Computed values

- monoclinic ZrO2, Y-N pair (Y_Zr–N_O), charge +3, spin 1/2, on the O site with 3 Zr at a mean 2.09 Å, about C1 symmetry, nucleus: Zr with 6 O at 2.07 to 2.20 Å and 1 N at 2.42 Å, 2.42 Å from the atom with the most spin: DD-PBE0 on HSE06 geometries (remark: the isotropic part is numerically unsure by about 3 MHz; the isotropic part lacks core polarization) a_iso(⁹¹Zr) 6.57 MHz
- ordered Hf0.5Zr0.5O2 (Pc, no. 7), Sr-Sc pair (Sr_Hf–Sc_Hf), polar orthorhombic phase, Hf and Zr in alternate (001) planes, charge 0, spin 1/2, about C1 symmetry, nucleus: Zr with 7 O at 2.02 to 2.32 Å, 2.12 Å from the atom with the most spin: r2SCAN on HSE06 geometries (remark: a lower, rearranged state exists; the isotropic part is numerically unsure by about 3 MHz; the isotropic part lacks core polarization; in a test radical the isotropic part was over 25% off the all-electron value) a_iso(⁹¹Zr) 12.3 MHz